Calculations on the reaction Zr-O + H2S → Zr-SH + H-O of one molecule with one Zr-O bond in amorphous ZrO2 (at one 1.96 Å bond picked for a low product, with the attacked Zr bonded to 6 O, and the leaving O to 2 Zr at an angle of 146° to the bond) with r²SCAN on r²SCAN+rVV10 geometries (remark: barely checked against measurements; a learned potential made the glass; other bonds change too; probably about 0.2 eV too low, to judge by coupled cluster on molecules; the search is unsure in glasses with a metal) yield a transition state energy E_TS (referenced to the free gas and pristine glass) of 1.84 eV and a transition-state energy above the molecule's lowest state beside the bond of 0.56 eV.

With r²SCAN on r²SCAN+rVV10 geometries, we obtain for the reaction Sn-O + HF → Sn-F + H-O of one molecule with one Sn-O bond in amorphous ZnSnO3 (lowest found in a search over such bonds) (remark: barely checked against measurements; a learned potential made the glass; probably about 0.2 eV too low, to judge by coupled cluster on molecules; the search is unsure in glasses with a metal; the molecule may have easier ways to react; the attacked bond doesn't fully break; the energy may include a settling of the glass) a transition state energy E_TS (referenced to the free gas and pristine glass) of 0.12 eV.

With PBE0-D3(BJ) on r²SCAN+rVV10 geometries, we obtain for the reaction Si-CH3 + H2S → Si-SH + CH4 of one molecule with one Si-CH3 bond in a-SiC:H with 42 at.% H (modeled as Si40C44H60) (3-bond average, typical sites) (remark: barely checked against measurements; the glass is a bond-switching model; probably about 0.2 eV too low, to judge by coupled cluster on molecules) a transition state energy E_TS (referenced to the free gas and pristine glass) of 2.32 eV and a transition-state energy above the molecule's lowest state beside the bond of 2.07 eV.

Calculations on the reaction Al-O + HCl → Al-Cl + H-O of one molecule with one Al-O bond in Al3O3N (amorphous) (a single 1.76 Å bond taken as typical, Al under attack has 2 Al–O and 2 Al–N bonds, leaving O bridges 3 Al with angles of 93° and 137° to the attacked bond) with rev-vdW-DF2 on r²SCAN+rVV10 geometries (remark: barely checked against measurements; a learned potential made the glass; other bonds change too; probably about 0.2 eV too low, to judge by coupled cluster on molecules; the search is unsure in glasses with a metal; the attacked bond doesn't fully break) yield a transition state energy E_TS (referenced to the free gas and pristine glass) of 3.66 eV and a transition-state energy above the molecule's lowest state beside the bond of 0.10 eV.

With r²SCAN+rVV10, we obtain for the reaction Si-O + H2S → Si-SH + H-O of one molecule with one Si-O bond in amorphous Si40O40N18C10H14 cell representing SiOCN with 11 at.% H (one representative bond, r = 1.66 Å, attacked atom Si (neighbors O ×2, N ×1, C ×1), leaving atom O (neighbors Si ×2, bond angle 120°)) (remark: barely checked against measurements; the glass is a bond-switching model; probably about 0.2 eV too low, to judge by coupled cluster on molecules; the attacked bond doesn't fully break) a transition state energy E_TS (referenced to the free gas and pristine glass) of 2.49 eV and a transition-state energy above the molecule's lowest state beside the bond of 2.47 eV.

Calculations on the reaction Si-O + NH3 → Si-NH2 + H-O of one molecule with one Si-O bond in Y2Si2O7 (amorphous) (single typical site: bond length 1.67 Å, Si under attack with 4 O neighbors, departing O with 2 Si neighbors and a bond angle of 123°) with r²SCAN+rVV10 (remark: barely checked against measurements; a learned potential made the glass; other bonds change too; probably about 0.2 eV too low, to judge by coupled cluster on molecules; the search is unsure in glasses with a metal) yield a transition state energy E_TS (referenced to the free gas and pristine glass) of 2.65 eV.

With r²SCAN on r²SCAN+rVV10 geometries, we obtain for the reaction Si-O + H2S → Si-SH + H-O of one molecule with one Si-O bond in phosphosilicate glass with one P to eight Si (modelled as Si32P4O74) (at one 1.62 Å bond picked for a low transition state, with the attacked Si bonded to 4 O, and the leaving O to 2 Si at an angle of 132° to the bond) (remark: barely checked against measurements; the glass is a bond-switching model; probably about 0.2 eV too low, to judge by coupled cluster on molecules) a transition state energy E_TS (referenced to the free gas and pristine glass) of 1.51 eV and a transition-state energy above the molecule's lowest state beside the bond of 1.38 eV.

With r²SCAN+rVV10, we obtain for the reaction Ca-O + NH3 → Ca-NH2 + H-O of one molecule with one Ca-O bond in CaMgSi2O6 (amorphous) (typical site, 2.36 Å Ca–O bond between the attacked Ca (bonded to 6 O) and the leaving O (bonded to 1 Si, 1 Mg and 1 Ca, at 104° and 129° to the bond)) (remark: barely checked against measurements; a learned potential made the glass; other bonds change too; probably about 0.2 eV too low, to judge by coupled cluster on molecules; the search is unsure in glasses with a metal; the attacked bond doesn't fully break) a transition state energy E_TS (referenced to the free gas and pristine glass) of 1.92 eV.

Calculations on the reaction Si-O + HBr → Si-Br + H-O of one molecule with one Si-O bond in SiO2 glass with six Si atoms per OH group (represented by Si36O75H6) (single typical site: bond length 1.61 Å, Si under attack with 4 O neighbors, departing O with 2 Si neighbors and a bond angle of 170°) with PBE0-D3(BJ) on r²SCAN+rVV10 geometries (remark: barely checked against measurements; the glass is a bond-switching model; probably about 0.2 eV too low, to judge by coupled cluster on molecules; the attacked bond doesn't fully break; a higher saddle may lie on the way) yield a transition state energy E_TS (referenced to the free gas and pristine glass) of 1.86 eV and a transition-state energy above the molecule's lowest state beside the bond of 2.09 eV.

With r²SCAN+rVV10, we obtain for the reaction Si-N + H2 → Si-H + H-N of one molecule with one Si-N bond in hydrogenated amorphous SiCN with 21 atomic percent hydrogen (simulated as Si46N32C26H28) (at one 1.84 Å bond picked for a low product, with the attacked Si bonded to 1 N and 3 C, and the leaving N to 3 Si at angles of 84° and 132° to the bond) (remark: barely checked against measurements; the glass is a bond-switching model; this glass's gap and easiest reactions may be those of defects; probably about 0.2 eV too low, to judge by coupled cluster on molecules) a transition state energy E_TS (referenced to the free gas and pristine glass) of 1.26 eV and a transition-state energy above the molecule's lowest state beside the bond of 1.33 eV.

With HSE06-D3(BJ)//r²SCAN+rVV10, we obtain for the etch step (*O)2SiF2 + HCl(g) + NH3(g) → (*O)SiClF2 + *OH + NH3(g) (HCl breaking the Si-O back bond, with NH3 as the proton's relay; once the site has reacted with 1 HF) on a-SiO2 with 4.1 surface OH sites per nm² (attack on the 1.61 Å bond of the Si with pre-reaction bonds to F (1.57, 1.58 Å) and O (1.60, 1.61 Å), in a cell of 1.45 nm²) (remark: r2SCAN+rVV10 missed its lab check on barriers; a higher saddle may lie on the way; one patch of a glass that a learned potential made; one site of one small amorphous model; the saddle covers only a later part of the step; the surface is metastable, as it has a lower form) a TS energy relative to isolated reactants of -0.64 eV.

With r²SCAN on r²SCAN+rVV10 geometries, we obtain for the reaction Si-Si + H2 → Si-H + H-Si of one molecule with one Si-Si bond in Si-rich hydrogenated amorphous silicon nitride (a-SiN:H, 13 at.% H, Si52N56H16 supercell) (at one 2.6 Å bond selected for low transition-state energy, attacked Si coordinated by 2 N and 2 Si, leaving Si by 1 N and 3 Si, its other bonds at 109°, 112° and 126° to the breaking bond) (remark: barely checked against measurements; the glass is a bond-switching model; other bonds change too; probably about 0.2 eV too low, to judge by coupled cluster on molecules) a transition state energy E_TS (referenced to the free gas and pristine glass) of 1.44 eV and a transition-state energy above the molecule's lowest state beside the bond of 1.45 eV.